[r2SCAN] ordered AlAs₀.₅Sb₀.₅ in Cm, point defect Sn_Sb (site 1 of 3), on 1 of 8 sublattice sites: a-axis lattice constant = 7.835 Å, unit-cell parameter b = 25.32 Å, unit-cell edge length c = 3.838 Å, avg. dopant–NN distance (6 neighbors) = 2.834 Å, per-atom volume change ΔV/V0 = 0.195 %
[r2SCAN+D3(BJ)+SOC] Sb₂AsS₂ in C2/m, 2D slab, 1-layer-thick film: electron affinity (EA) = 3.45 eV
[HISS] Rh2Pd3, (0001) film, about 11 Å thick ({111} on the underlying cubic axes), with Ru for the outermost Rh: electron work function = 5.58 eV
[PBEsol] SC16 gallium monoarsenide, point defect Bi_Ga, on 1 of 16 sublattice sites: substitution energy E_sub = 1.08 eV